DFT results

* Ag in Fm-3m, (001) surface, film thickness 4.1 Å: SCC-DFTB (tight binding) specific surface energy 1.22 J/m2 [observed: Ag (Fm-3m): mean surface energy = 1.14 J/m² (crystal-vapor)]